At the HSE06@PBE level, the (10-10) surface of wurtzite MgSe (P63mc) (11.0 Å film) shows an electron affinity of 3.29 eV.

At the DFT (PBE) level, a neutral Se-on-Ge antisite in a sheet of GeSe2 (36-atom cell) shows an electron affinity of 5.59 eV.

According to r2SCAN+D3(BJ), the cubic Ag1 Cs2 F6 Y1(110) surface (Fm-3m, cubic) (t_film = 13.3 Å) has an electron affinity of 2.84 eV.

According to DFT (PBEsol), the (11-20) surface of CuPt-ordered InGaAs2 (R3m) (8.3 Å film) has an electron affinity of 3.95 eV.